The (010) facet of KAsF₆ (space group C2/m, monoclinic) (film thickness 3.8 Å) was studied in r²SCAN, where its theoretical direct band gap equals 7.163 eV.
S substituting for As (next to 3 Ga and 1 In) in In3Ga4As2Sb5 (space group P1) (1 in 4) was studied in N12, where its theoretical E_gap (HOMO-LUMO) equals 0.000 eV.
The (100) facet of CrCa₂N₃ (space group P1̄, triclinic) (film thickness 4.7 Å) was studied in HISS, where its theoretical direct band gap equals 2.501 eV.
PbLa₂O₅ (space group Pbam, orthorhombic) was studied in LDA (remark: doubtful: it includes the strain energy of another functional's geometry), where its heat of formation equals -2.87 eV/atom.